First-principles data

transition-state theory on optB88-vdW//r²SCAN+rVV10 run on clean W(110) surface, reaction Hf(NO3)4 → HfN4O12* (with its ring open) at a full inhibitor layer of acetylacetone (enol) (bound by Hacac → C5H7O2* + ½ H2; 2.7 per nm²), 1.48 nm² cell, gas at 10 Pa (remark: not checked against measurements; an upper limit; with estimated vibrations) finished: log10 of the fraction of impinging molecules that react at 250 °C = 0.0
transition-state theory on r²SCAN+rVV10 run on bare TiN(100) surface, reaction [CH3O]* + Mo(PhEt)2 → [CH3O]Mo(PhEt)* + PhEt (Mo(PhEt)2 = bis(ethylbenzene)molybdenum) at a full inhibitor layer of trimethoxy(propyl)silane (bound by Si(nPr)(OMe)3 → SiC5H13O2* + CH3O*; 1.7 per nm²), 1.78 nm² cell, gas at 10 Pa (remark: not checked against measurements; no saddle was found; the products lie above the transition state; with estimated vibrations) finished: log10 of the fraction of impinging molecules that react at 250 °C = -17.2